* YPdAs in F-43m: PET-MAD-S 1.6+D3(BJ) (machine-learned potential) shear modulus (Hill average) 38.07 GPa, Young's modulus (Hill average) 102.5 GPa, elastic constant C11 148.0 GPa, elastic constant C12 92.79 GPa, elastic constant C44 47.23 GPa, Poisson's ratio (Hill average) 0.346
* TaPt2 in I4/mmm: PET-MAD-S 1.6 (machine-learned potential) formation energy -0.8 eV/atom